When monoclinic intermetallic Pd6Cu2Sn (C2/m, #12) is calculated with r²SCAN, the interband ε2 (3 eV) is 9.3 and the interband ε2 (5 eV) is 5.5. When Zr2BiP (R3m) is calculated with r²SCAN, the interband ε2 (0.5 eV) is 61, the interband ε2 (0.75 eV) is 53, the interband ε2 (1 eV) is 36, the interband ε2 (1.25 eV) is 27, the interband ε2 (1.5 eV) is 24 and the interband ε2 (2 eV) is 22. When orthorhombic intermetallic Sc2Zr3Zn3 (Immm, #71) is calculated with r²SCAN, the interband ε2 (3 eV) is 15 and the interband ε2 (5 eV) is 6.2. We ran r²SCAN on monoclinic intermetallic TiPd3In (C2/m, #12) and found that its interband ε2 (3 eV) is 18 and its interband ε2 (5 eV) is 7.5. When tetragonal intermetallic SrLa2YIr (P4/mmm, #123) is calculated with r²SCAN, the interband ε2 (0.5 eV) is 53, the interband ε2 (0.75 eV) is 32, the interband ε2 (1 eV) is 24, the interband ε2 (1.25 eV) is 22, the interband ε2 (1.5 eV) is 18 and the interband ε2 (2 eV) is 16. When tetragonal intermetallic V2CuAu (P4mm, #99) is calculated with r²SCAN, the interband ε2 (3 eV) is 20 and the interband ε2 (5 eV) is 10. When orthorhombic intermetallic VRhIr2 (Cmcm, #63) is calculated with r²SCAN, the interband ε2 (3 eV) is 33 and the interband ε2 (5 eV) is 9.6. We ran r²SCAN on orthorhombic intermetallic Mn3Al (Pmmm, #47) and found that its interband ε2 (3 eV) is 16 and its interband ε2 (5 eV) is 7.3. We ran r²SCAN on Mg3PtSn (C2/m) and found that its interband ε2 (0.5 eV) is 52, its interband ε2 (0.75 eV) is 41, its interband ε2 (1 eV) is 32, its interband ε2 (1.25 eV) is 26, its interband ε2 (1.5 eV) is 20 and its interband ε2 (2 eV) is 17. When ScPdAu6 (C2/m) is calculated with r²SCAN, the interband ε2 (3 eV) is 15 and the interband ε2 (5 eV) is 6.6. When monoclinic Sr3Pt2Sb4 (strontium platinum antimonide) (C2/m, #12) is calculated with r2SCAN+rVV10, the interband ε2 (3 eV) is 14 and the interband ε2 (5 eV) is 6.8. We ran r²SCAN on monoclinic intermetallic In6Ga (C2/m, #12) and found that its interband ε2 (0.5 eV) is 127, its interband ε2 (0.75 eV) is 47, its interband ε2 (1 eV) is 31, its interband ε2 (1.25 eV) is 27, its interband ε2 (1.5 eV) is 27 and its interband ε2 (2 eV) is 19. We ran r²SCAN on tetragonal intermetallic Zr5Co2Pt (I4/mcm, #140) and found that its interband ε2 (0.5 eV) is 112, its interband ε2 (0.75 eV) is 62, its interband ε2 (1 eV) is 49, its interband ε2 (1.25 eV) is 40, its interband ε2 (1.5 eV) is 31 and its interband ε2 (2 eV) is 22. We ran r²SCAN on tetragonal intermetallic CaNi4Cu8 (I4/mmm, #139) and found that its interband ε2 (0.5 eV) is 95, its interband ε2 (0.75 eV) is 57, its interband ε2 (1 eV) is 33, its interband ε2 (1.25 eV) is 26, its interband ε2 (1.5 eV) is 22 and its interband ε2 (2 eV) is 17. We ran r²SCAN on monoclinic intermetallic Ca3Cu3Ga8 (C2/m, #12) and found that its interband ε2 (0.5 eV) is 70, its interband ε2 (0.75 eV) is 60, its interband ε2 (1 eV) is 48, its interband ε2 (1.25 eV) is 43, its interband ε2 (1.5 eV) is 39 and its interband ε2 (2 eV) is 22. We ran r²SCAN on orthorhombic intermetallic Y2Ag (Pnma, #62) and found that its interband ε2 (3 eV) is 10 and its interband ε2 (5 eV) is 4.5. We ran r²SCAN on trigonal SrInAlGe2 (strontium indium aluminum germanide) (P3m1, #156) and found that its interband ε2 (0.5 eV) is 5.2, its interband ε2 (0.75 eV) is 1.8, its interband ε2 (1 eV) is 1.1, its interband ε2 (1.25 eV) is 1.6, its interband ε2 (1.5 eV) is 8.4 and its interband ε2 (2 eV) is 17. We ran r²SCAN on tetragonal intermetallic BaPtAuSn2 (P4/nmm, #129) and found that its interband ε2 (0.5 eV) is 42, its interband ε2 (0.75 eV) is 28, its interband ε2 (1 eV) is 23, its interband ε2 (1.25 eV) is 24, its interband ε2 (1.5 eV) is 22 and its interband ε2 (2 eV) is 14. When orthorhombic intermetallic CaBi5 (Cmmm, #65) is calculated with r2SCAN+rVV10, the interband ε2 (0.5 eV) is 133, the interband ε2 (0.75 eV) is 101, the interband ε2 (1 eV) is 68, the interband ε2 (1.25 eV) is 45, the interband ε2 (1.5 eV) is 34 and the interband ε2 (2 eV) is 28. When Hf2VPtN (P4/mmm) is calculated with r²SCAN, the interband ε2 (3 eV) is 15 and the interband ε2 (5 eV) is 9.1. We ran r²SCAN on orthorhombic intermetallic ScPt4 (Imma, #74) and found that its interband ε2 (3 eV) is 18 and its interband ε2 (5 eV) is 8.4. When monoclinic Ag2SnSe2 (silver tin selenide) (C2/c, #15) is calculated with r2SCAN+rVV10, the interband ε2 (0.5 eV) is 4.6, the interband ε2 (0.75 eV) is 3.6, the interband ε2 (1 eV) is 3.9, the interband ε2 (1.25 eV) is 8.7, the interband ε2 (1.5 eV) is 15 and the interband ε2 (2 eV) is 26. When cubic AgSe2 (silver selenide) (Pa-3, #205) is calculated with r²SCAN, the interband ε2 (3 eV) is 5.4 and the interband ε2 (5 eV) is 5.8. When rhombohedral Zr2CSe (R-3m, #166) is calculated with r²SCAN, the interband ε2 (3 eV) is 9.3 and the interband ε2 (5 eV) is 11.